Formula	System	Functional	Remark	Binding energy E_b of the titanium 2p3/2 level with respect to the vacuum level of the surface without adsorbates (calibrated to one measured line) [eV]
(001)-oriented anatase TiO₂ after surface hydroxylation (4.7 × 10¹⁴ terminal OH groups/cm²)	surface Ti atom (bonded to 4 O, and to O of the adsorbate; 1.6 Å below the adsorbate-free surface's top heavy atom) beside intact adsorbed butanal, adsorption density 0.78 nm⁻²	PBEsol ΔSCF on r2SCAN+rVV10 geometries	the real surface's full reconstruction is left out; its calibration, in a metal, may not carry over; at best metastable, as a reacted form is lower; a bond of the surface opens; less sure for a transition metal in a compound	462.72